Simulation summary

| formula | symmetry | case | method | remark | formation energy E_f [eV] |
|---|---|---|---|---|---|
| Ta2Pd9Ga | #123 | V_Pd^0 center (site 4 of 4), supercell size: 24 atoms, reference: pure elements | DFT-r2SCAN | - | 1.8 |
| InGa3P2As2 | #115 | Ga_In^0 center, supercell size: 32 atoms, reference: pure elements | DFT-r2SCAN | - | -0.3 |
| HfPdCu | #129 | Pd_Hf^0 center, supercell size: 24 atoms, reference: pure elements | PET-OMAD-S (machine-learned potential) | - | 1.4 |
| YAgAl2 | #12 | V_Al^0 center, supercell size: 36 atoms, reference: pure elements | DFT-PBEsol | - | 1.9 |
| Au5AgGa | #123 | Ga_Ag^0 center, supercell size: 28 atoms, reference: pure elements | DFT-r2SCAN | - | 0.1 |
| InAl4P5 | #119 | Al_In^0 center, supercell size: 50 atoms, reference: pure elements | SCAN | doubtful: it includes the strain energy of another functional's geometry | -0.9 |
| CdZn3S2Te2 | #156 | V_S^0 center (next to 3 Cd and 1 Zn), supercell size: 32 atoms, reference: pure elements | DFT-HSE06 | doubtful: it includes the strain energy of another functional's geometry | 3.2 |
| LaCu5 | #216 | V_Cu^0 center (16-fold site), La-rich limit, 24-atom supercell | DFT-r2SCAN | - | 0.6 |
| Sc6O5 | C2/m | neutral O vacancy (site 2 of 3), 33-atom cell, O-rich | DFT (LDA) | doubtful: it includes the strain energy of another functional's geometry | 7.2 |
| Nb4Sn3 | #139 | Sn_Nb^0 center (14-fold site), Nb-rich limit, 35-atom supercell | MACE-MPA-0 (machine-learned potential) | - | 1.9 |
| MgYSn2 | #139 | Sn_i^0 center, supercell size: 36 atoms, reference: pure elements | SevenNet-0 (machine-learned potential) | doubtful: it relaxed to a cell whose proportions differ from the given one's by over 8% | 1.2 |
| Pb2CdSeTe2 | #164 | V_Te^0 center, supercell size: 24 atoms, reference: pure elements | DFT-PBEsol | - | 1.8 |
| Pt5NiAl9 | #156 | V_Al^0 center (site 4 of 9), supercell size: 45 atoms, reference: pure elements | DFT-HSE06 | doubtful: it includes the strain energy of another functional's geometry | 2.7 |
| TiPt2SSe5 | #156 | V_Se^0 center (site 2 of 5), supercell size: 36 atoms, reference: pure elements | r2SCAN+D3(BJ) | - | 2.1 |
| PtGaAl4 | #70 | Pt_i^0 center, supercell size: 24 atoms, reference: pure elements | MACE-MPA-0 (machine-learned potential) | - | -0.8 |
| Ga3Al2P2Sb3 | #160 | Ga_Al^0 center (next to 3 P and 1 Sb), supercell size: 30 atoms, reference: pure elements | PET-OMat-S (machine-learned potential) | - | 0.3 |
| La2Ni4GaSi3 | #115 | V_Si^0 center (4-fold site), supercell size: 30 atoms, reference: pure elements | OFR2 | doubtful: it includes the strain energy of another functional's geometry | 2.6 |
| SbSBr | Pnma | neutral S-on-Sb antisite, 24-atom cell, from the pure elements | r2SCAN+D3(BJ)-ATM | doubtful: it includes the strain energy of another functional's geometry | 2.2 |
| Sn2Pt3S3Se7 | P3m1 | neutral Pt vacancy (site 1 of 3), 45-atom cell, from the pure elements | DFT-HSE06 | doubtful: it includes the strain energy of another functional's geometry | 5.0 |
| Sr3Sc2Cu2O5Se2 | #139 | V_Cu^0 center, supercell size: 28 atoms, reference: pure elements | SevenNet-l3i5 (machine-learned potential) | - | -0.2 |
| K2IrO4 | #12 | V_O^0 center (next to 1 Ir), supercell size: 28 atoms, reference: pure elements | DFT-PBEsol | doubtful | 2.0 |
| LaFeCoB2 | #119 | Co_B^0 center, supercell size: 25 atoms, reference: pure elements | DFT-r2SCAN | - | 3.0 |
| RhCo5Ni2 | #59 | Co_Ni^0 center, supercell size: 32 atoms, reference: pure elements | PET-OMat-S (machine-learned potential) | - | 0.1 |
| Sn3Si2 | #8 | V_Sn^0 center (site 1 of 6), Si-rich limit, 30-atom supercell | r2SCAN+SOC | doubtful: it includes the strain energy of another functional's geometry | 1.7 |
| Mg3RhCu2 | #164 | Mg_Cu^0 center, supercell size: 36 atoms, reference: pure elements | SOGGA | doubtful: it includes the strain energy of another functional's geometry | 0.2 |
| VZn2Ga | #123 | O_i^0 center, supercell size: 32 atoms, reference: pure elements | DFT-PBEsol | - | -0.6 |
| Pd12Zn3Bi | #123 | V_Zn^0 center (site 1 of 2), supercell size: 32 atoms, reference: pure elements | PET-OMat-S (machine-learned potential) | - | 2.3 |
| HfTi4S10 | #164 | V_S^0 center (site 3 of 5), supercell size: 45 atoms, reference: pure elements | rev-vdW-DF2 | doubtful: it includes the strain energy of another functional's geometry | 2.4 |
| Ti4CoBi2 | #15 | V_Bi^0 center, supercell size: 28 atoms, reference: pure elements | BEEF-vdW | doubtful: it includes the strain energy of another functional's geometry | 2.7 |
| CsAgCl3 | I4/mmm | neutral Ag vacancy (4-fold site), 40-atom cell, from the pure elements | SevenNet-l3i5 (machine-learned potential) | - | 1.5 |
| LaNiCu11 | #2 | H_i^0 center, supercell size: 26 atoms, reference: pure elements | r2SCAN+rVV10 | doubtful: it includes the strain energy of another functional's geometry | 0.0 |
| 312 MAX phase Zr3C2Sn | - | V_C^0 center, supercell size: 36 atoms, reference: pure elements | r2SCAN+SOC | doubtful: it includes the strain energy of another functional's geometry | 3.0 |